First-principles data

crystal	symmetry	functional	hyperbolic spectral bandwidth Δ(ħω) [eV]	absorptive part ε2 of the interband dielectric function averaged from 800 to 2500 nm
LaAg2Al4	Cmmm	r²SCAN	0.00	46
Pd1 Ti5 Zn2	I4/mmm, tetragonal	r²SCAN	0.00	48
CaNi4Ir	Cmmm	r²SCAN	0.00	47
Cu2 In5 Sr1	Immm, orthorhombic	r²SCAN	0.00	49
Cu2 Ge1 Pd1	Fmmm, orthorhombic	r²SCAN	0.00	34
La4 Pd1 Pt2	C2/m, monoclinic	r²SCAN	0.00	38
La3Au8Al3	C2/m	r²SCAN	0.00	45
As1 Ca1 Sb1	Cmcm, orthorhombic	r²SCAN+rVV10	1.54	29
ErZnIn	P63/mmc	r²SCAN	0.00	27
Co1 Cu3 Ga6	P3m1, trigonal	r²SCAN	0.00	34
Ca3 Cu1 Pd8	R3m, rhombohedral	r²SCAN	0.00	41
Cu2 Rh1 Zn5	I4/mmm, tetragonal	r²SCAN	0.00	36
In1 Rh1 Zn1	Cmcm, orthorhombic	r²SCAN	0.00	24
Cr1 Rh2 Ru1	I4/mmm, tetragonal	r²SCAN	0.00	76
Ni8GaAs2	C2/m	r²SCAN	0.00	41
CaYAl6	Pmm2	r²SCAN	0.00	41
Y2Ni4CuGe3	P-4m2	r²SCAN	0.00	33
Au1 In1 Pt1 Te3	Cmcm, orthorhombic	r²SCAN+rVV10	0.00	46
Ba2 Ca1 Zn6	P6/mmm, hexagonal	r²SCAN	0.00	32
Ca3 Ir1	Cmcm, orthorhombic	r²SCAN+rVV10	0.00	24
Au1 Mn1 Zn1	P-62m, hexagonal	r²SCAN	0.00	42
TiTa2W2Mo4	C2/m	r²SCAN	0.00	41
Nb1 Zr5	P-62m, hexagonal	r²SCAN	0.00	49
Cd1 Y1 Zn1	P-62m, hexagonal	r²SCAN	0.00	26